Simulation summary

amorphous SiO2 with 4.1 Si-CH3 groups/nm², surface Si atom (bonded to 2 O and C, and to O of the adsorbate; 1.9 Å below the adsorbate-free surface's top heavy atom) beside reacted OH (bonded to the surface, from which CH3 came loose), coverage 0.69 × 10¹⁴ cm⁻² by r2SCAN+rVV10 (remark: one small patch, and a learned potential made the glass; other products may be lower) -> shortest Si–O bond length 1.62 Å, maximum Si–O bond length 1.64 Å, d_Si-C 1.84 Å, surface–adsorbate Si–O bond length 1.64 Å